{"formula": "CdHgAsCl", "sg": "P3m1", "xc": "optB88-vdW", "frequency of the lowest Γ-point optical mode (negative values denote imaginary frequencies) [cm^-1]": 31.78}